Compound  Space group  Method  Remark  ΔE_mix vs. P-3m1 CoCu2In3 and P-3m1 IrCu2In3 [meV/atom]
Co-Ir-Cu-In compound CoIrCu4In6  #12  GGA-PBEsol  doubtful: the cell and its end members may not have kept one structure  0.229